Calculations on In<sub>2</sub>TiO<sub>5</sub> (indium titanate) in Pnma with HSE06 yield a ΔE<sub>f</sub> of -2.21 eV/atom.

With r2SCAN, we obtain for ZrNbO<sub>4</sub>F in P222<sub>1</sub> a ΔE<sub>f</sub> of -3.23 eV/atom.

Calculations on B20 RhSn with r2SCAN yield a ΔE<sub>f</sub> of -0.46 eV/atom.

Calculations on Ti<sub>8</sub>Sn<sub>4</sub>ON<sub>3</sub> in P-3m1 with r2SCAN yield a ΔE<sub>f</sub> of -1.22 eV/atom.

With r2SCAN, we obtain for HoNbB<sub>4</sub> in P6/mmm a ΔE<sub>f</sub> of -0.83 eV/atom.

With HSE06, we obtain for Cu<sub>2</sub>InBSe<sub>4</sub> in I-4 a ΔE<sub>f</sub> of -0.39 eV/atom.

With r2SCAN+rVV10, we obtain for AgSn<sub>2</sub>Sb<sub>3</sub> in Cc a ΔE<sub>f</sub> of 0.06 eV/atom.

With r2SCAN+rVV10, we obtain for RbAu2Bi4 in P42/mnm a ΔE<sub>f</sub> of -0.12 eV/atom.

Calculations on GdCo<sub>2</sub>Ge<sub>2</sub> in I4/mmm with r2SCAN yield a ΔE<sub>f</sub> of -0.52 eV/atom.

Calculations on ErRh3Zn2 in P-3m1, No. 164 with r2SCAN yield a ΔE<sub>f</sub> of -0.66 eV/atom.

Calculations on LiIr<sub>4</sub>Al<sub>3</sub> in I4/mmm with r2SCAN yield a ΔE<sub>f</sub> of -0.90 eV/atom.

Calculations on stannite copper zinc silicon sulfide with r2SCAN yield a ΔE<sub>f</sub> of -0.68 eV/atom.

With r2SCANh, we obtain for Mg15ZnS16 in Im-3m a ΔE<sub>f</sub> of -1.64 eV/atom.

Calculations on BaPd<sub>2</sub>Sb<sub>2</sub> in I4/mmm with r2SCAN yield a ΔE<sub>f</sub> of -0.86 eV/atom.

With r2SCAN, we obtain for Y2Pd5Cu5 in Pmmm a ΔE<sub>f</sub> of -0.50 eV/atom.

Calculations on NaSr<sub>7</sub>Sn<sub>8</sub>F<sub>48</sub> in Fm-3m with r2SCAN0 yield a ΔE<sub>f</sub> of -3.24 eV/atom.

With r2SCAN+rVV10, we obtain for Th2AsTe2 in P-3m1 a ΔE<sub>f</sub> of -1.41 eV/atom.

With HSE06, we obtain for Ca<sub>2</sub>CuZn<sub>2</sub>P<sub>3</sub> in P6<sub>3</sub>/mmc a ΔE<sub>f</sub> of -0.87 eV/atom.

With HSEsol, we obtain for Ag<sub>32</sub>Zr<sub>8</sub>OSe<sub>31</sub> in Cm a ΔE<sub>f</sub> of -0.61 eV/atom.

Calculations on Cs<sub>8</sub>CuAu<sub>8</sub>I<sub>16</sub>Br<sub>7</sub> in P1 with r2SCAN+rVV10 yield a ΔE<sub>f</sub> of -0.84 eV/atom.

Calculations on Cu<sub>2</sub>GeTeS<sub>2</sub> in Cc with HSE06 yield a ΔE<sub>f</sub> of -0.30 eV/atom.

Calculations on μ-Ta<sub>7</sub>Co<sub>6</sub> with r2SCAN yield a ΔE<sub>f</sub> of -0.15 eV/atom.

Calculations on In<sub>24</sub>HfAs<sub>7</sub>Se<sub>24</sub> in P1 with r2SCAN+rVV10 yield a ΔE<sub>f</sub> of -0.53 eV/atom.

Calculations on Tl<sub>2</sub>ZrBr<sub>6</sub> in R-3 with r2SCAN+rVV10 yield a ΔE<sub>f</sub> of -1.36 eV/atom.

With r2SCAN, we obtain for Hf<sub>5</sub>CoSb<sub>2</sub> in I4/mcm a ΔE<sub>f</sub> of -0.48 eV/atom.

With r2SCAN, we obtain for Pt8Ge in I4/mmm a ΔE<sub>f</sub> of -0.09 eV/atom.

With r2SCAN, we obtain for Mg2Cd3In6 in P-1 a ΔE<sub>f</sub> of -0.02 eV/atom.

With r2SCAN, we obtain for YHf<sub>44</sub>B<sub>90</sub> in Cmmm a ΔE<sub>f</sub> of -1.06 eV/atom.

Calculations on NaB3H8 in Pmmn with r2SCAN+rVV10 yield a ΔE<sub>f</sub> of -0.21 eV/atom.

With r2SCAN, we obtain for Lu<sub>3</sub>Cu<sub>4</sub>Sn<sub>4</sub> in Immm a ΔE<sub>f</sub> of -0.47 eV/atom.

With r2SCAN, we obtain for Hf<sub>36</sub>In<sub>18</sub>BN<sub>18</sub> in Cm (spin polarisation off) a ΔE<sub>f</sub> of -1.11 eV/atom.

Calculations on CaPb<sub>3</sub>Te<sub>4</sub> in Pm-3m with r2SCAN yield a ΔE<sub>f</sub> of -0.85 eV/atom.